First-principles data

formula, space group, system, functional, result, experimental value
Mo2SbAs3O12, Pm, -, Boltzmann equation in r2SCAN, "proportion of κ_L due to wave-like phonon tunnelling at 300 K (Boltzmann equation, r2SCAN) 12.30 %; max/min LTC anisotropy at 300 K (DFT-r2SCAN + BTE) 1.93; lowest directional κ_L at 300 K (r2SCAN, phonon BTE) 2.46 W/m·K; average phonon linewidth-to-frequency ratio at 300 K from the Boltzmann transport equation with r2SCAN 2.44 %; average κ_L at 300 K (BTE, r2SCAN) 3.48 W/m·K", -
scheelite-type YVO4, -, "temperature: 300, grain: 20, mass of: Y, mass: 175.0", "Boltzmann equation in r2SCAN, with Y's mass set to 175", "relative coherence contribution to the lattice thermal conductivity at 300 K (BTE, r2SCAN, one element's mass changed) 5.13 %; relative weight of four-phonon processes in the scattering of heat-conducting phonons at 300 K after changing the mass of one atomic species (r2SCAN Boltzmann transport) 3.1 %; phonon MFP at 50% κ_L accumulation at 300 K from the r2SCAN BTE with the atomic mass of one element modified 35.3 nm; BTE-calculated LTC along the a axis at 300 K using r2SCAN with one element assigned a different mass 6.75 W/m·K; b-axis lattice thermal conductivity at 300 K (BTE, r2SCAN) with the atomic mass of one element changed 6.75 W/m·K; c-axis lattice thermal conductivity at 300 K from the Boltzmann transport equation in r2SCAN with the atomic mass of one element altered 5.55 W/m·K", -
Hf2AlC MAX phase, P6_3/mmc, -, r²SCAN, average volume per atom 16.5 Å³ per atom, -
MnFeSi2, P21, -, r²SCAN, fraction of the positive contribution to thermal expansion canceled by modes with negative Grüneisen parameters at 300 K (r2SCAN) 0.00 %; mean linear thermal expansion coefficient at 300 K within the full quasi-harmonic approximation (r2SCAN) 11.6 10⁻⁶/K, -
SrLu2O4, Cmcm, -, PBE0, total (electronic + ionic) dielectric constant 17.2, -
Sm2O2S, P-3m1, -, a thermal average over PBEsol's bands (fitted to HSE06's), electron conductivity mass m*_c from the HSE06 band structure 0.649 m₀; hole transport effective mass m*_σ from HSE06 bands 1.187 m₀, -
Dy(HCO2)3, R3m, -, r2SCAN+rVV10, density 4.10 g/cm3; decomposition energy (negative if stable) 117 meV atom⁻¹, -
LuBi3O6, R-3, -, r²SCAN, total magnetic moment per atom 0.00 μB per atom, -
HfO2, P-3m1, -, "an optimally tuned hybrid (PBE-based, with a spin-orbit correction)", calculated E_g^dir − E_g (optimally tuned hybrid) 0.33 eV, -
Y4Ni3Ge, Pmm2, -, "r2SCAN, from the Fermi surface", average plasma frequency 2.91 eV, -
BaCu2S2, Pnma, -, HSE, calculated band gap E_g 2.14 eV, band gap 2.3 eV (α)
BaSrTa2O7, Immm, -, r²SCAN, total magnetic moment per atom 0.00 μB per atom, -